DFT results

At the DD-PBE0 on HSE06 geometries level, Te on Si's site next to a vacancy of Si in diamond cubic Si (Fd-3m) (charge 0, spin 1, about C3v symmetry, nucleus: Si with 4 Si at 2.36 Å, 3.95 Å from the atom with the most spin, mean of 3 alike) (remark: the ground state is unsure) shows a spin density integrated over the atom's Voronoi cell of 0.023 electrons. According to DD-PBE0 on HSE06 geometries, a Si-on-C antisite defect complexed with a vanadium atom occupying a Si lattice site in 4H-SiC (4H polytype, charge -1, spin 1, on the quasi-cubic site of C and the quasi-cubic site of Si, about C3v symmetry, nucleus: V with 4 C at 2.00 to 2.42 Å and 4 Si at 2.28 to 2.65 Å, part of the defect and with the most spin) has a spin density integrated over the atom's Voronoi cell of 1.636 electrons. At the HSE06 level, a Co_i center in zinc-blende Si0.5Ge0.5 (an ordered alloy, charge 0, spin 3/2, about Td symmetry, nucleus: Ge with 4 Si at 2.40 Å, 4.81 Å from the atom with the most spin, mean of 4 alike) shows a spin density integrated over the atom's Voronoi cell of 0.001 electrons, a local s-channel spin population (PAW-sphere projection) of 0.002 electrons and a p-orbital spin population in the atom's PAW sphere of -0.001 electrons. According to PBEsol on HSE06 geometries, a vacancy of Ge next to interstitial H in diamond-cubic Ge (Fd-3m) (at the measured lattice, charge -2, spin 1/2, about Cs symmetry, nucleus: Ge with 4 Ge at 2.46 to 2.54 Å, 2.54 Å from the atom with the most spin, mean of 2 alike) (remark: probably depends on the cell's size; sensitive to the k-mesh) has a spin density integrated over the atom's Voronoi cell of 0.051 electrons. According to PBEsol on HSE06 geometries, the Mn_Ga-Sc_Ga complex in GaN (charge +2, spin 1, about Cs symmetry, nucleus: Sc with 4 N at 2.04 to 2.14 Å, part of the defect, 3.18 Å from the atom with the most spin) has a spin density integrated over the atom's Voronoi cell of 0.016 electrons. According to r²SCAN on HSE06 geometries, a Zn_C center in diamond (C) (charge -1, spin 1/2, about C3v symmetry, nucleus: C with 4 C at 1.53 to 1.54 Å, 3.73 Å from the atom with the most spin, mean of 3 alike) has a spin density integrated over the atom's Voronoi cell of 0.007 electrons. At the HSE06 level, Sn on Hf's site next to interstitial Cu in monoclinic HfO2 (P21/c) (charge 0, spin 1/2, about C1 symmetry, nucleus: Cu with 3 O at 1.97 to 2.03 Å, 1 Sn at 2.45 Å and 2 Hf at 2.75 Å, part of the defect, 2.45 Å from the atom with the most spin) (remark: this charge is never the stable one) shows a spin density integrated over the atom's Voronoi cell of 0.091 electrons, a local s-channel spin population (PAW-sphere projection) of 0.010 electrons, a p-orbital spin population in the atom's PAW sphere of 0.006 electrons and a d contribution to the site's PAW-sphere spin magnetisation of 0.049 electrons. According to r²SCAN on HSE06 geometries, the Hf_La-O_i complex in A-La2O3 (charge +2, spin 1/2, about C1 symmetry, nucleus: Hf with 6 O at 2.05 to 2.27 Å, part of the defect, 3.2 Å from the atom with the most spin) has a spin density integrated over the atom's Voronoi cell of -0.010 electrons. According to PBEsol on HSE06 geometries, the C_Al-Si_Al complex in alpha-Al2O3 (charge +1, spin 1/2, about C3 symmetry, nucleus: Si with 6 O at 1.77 to 1.87 Å, part of the defect, 3.58 Å from the atom with the most spin) has a spin density integrated over the atom's Voronoi cell of 0.000 electrons. According to HSE06, the N_O-N_O complex in ordered Hf0.5Zr0.5O2 (No. 7) (polar orthorhombic phase, Hf and Zr in alternate (001) planes, charge -1, spin 1/2, on the O site with 2 Hf and 1 Zr at a mean 2.11 Å and the O site with 2 Hf and 2 Zr at a mean 2.19 Å, about C1 symmetry, nucleus: Hf with 6 O at 2.04 to 2.25 Å and 1 N at 2.17 Å, 2.17 Å from the atom with the most spin) (remark: this charge is never the stable one) has a spin density integrated over the atom's Voronoi cell of -0.004 electrons, a local s-channel spin population (PAW-sphere projection) of -0.001 electrons and a d contribution to the site's PAW-sphere spin magnetisation of -0.007 electrons. According to r²SCAN on HSE06 geometries, the Li_Al-Sc_Al complex in AlN (charge -1, spin 1/2, about Cs symmetry, nucleus: N with 3 Al at 1.82 to 1.85 Å and 1 Li at 1.95 Å, 3.21 Å from the atom with the most spin, mean of 2 alike) has a spin density integrated over the atom's Voronoi cell of 0.073 electrons. At the r²SCAN on HSE06 geometries level, a Pd_Zr center in monoclinic ZrO2 (No. 14) (charge +1, spin 1/2, about C1 symmetry, nucleus: Pd with 6 O at 1.94 to 2.11 Å, part of the defect, 2.0 Å from the atom with the most spin) (remark: a lower, rearranged state exists) shows a spin density integrated over the atom's Voronoi cell of 0.103 electrons. According to DD-PBE0 on HSE06 geometries, the N_P-O_P complex in GaP (charge 0, spin 1/2, about Cs symmetry, nucleus: P with 4 Ga at 2.35 to 2.43 Å, 2.43 Å from the atom with the most spin, mean of 2 alike) has a spin density integrated over the atom's Voronoi cell of 0.070 electrons. At the r²SCAN on HSE06 geometries level, the Ca_Y-Ge_Y complex in cubic Y2O3 (No. 206) (charge +1, spin 1/2, on the Y site with 6 O at a mean 2.28 Å and the Y site with 6 O at a mean 2.28 Å, about C1 symmetry, nucleus: Y with 6 O at 2.24 to 2.36 Å, 4.95 Å from the atom with the most spin) shows a spin density integrated over the atom's Voronoi cell of 0.002 electrons. According to PBEsol on HSE06 geometries, Ni on Sn's site in rutile SnO2 (P42/mnm) (charge -1, spin 3/2, about D2h symmetry, nucleus: Ni with 6 O at 2.00 to 2.03 Å, part of the defect and with the most spin) (remark: the ground state is unsure) has a spin density integrated over the atom's Voronoi cell of 1.907 electrons. At the PBEsol on HSE06 geometries level, the v_P-H_i complex in InP (charge +1, spin 1/2, about Cs symmetry, nucleus: In with 3 P at 2.56 to 2.60 Å, with the most spin) (remark: this charge is never the stable one) shows a spin density integrated over the atom's Voronoi cell of 0.348 electrons.